Formula & Case & Functional & Remark & a_iso(¹⁷O) [MHz] & A_dip(¹⁷O) (A∥ = A_iso + 2A_dip) [MHz] & ¹⁷O quadrupole coupling constant [MHz] & EFG asymmetry (V_xx − V_yy)/V_zz & Voronoi atomic spin population ρ [electrons] & Local s-channel spin population (PAW-sphere projection) [electrons] \\
\hline
ferroelectric orthorhombic HfO2 & Al_Hf–F_O, charge +1, spin 1/2, on the O site with 3 Hf at a mean 2.10 Å, about C1 symmetry, nucleus: O with 1 Al at 1.89 Å and 2 Hf at 2.30 to 2.55 Å, with the most spin & hybrid DFT (HSE06) & a lower, rearranged state exists; the electron may be partly the host's own & -52.4 & -106 & -10.7 & 0.42 & 0.678 & 0.011 \\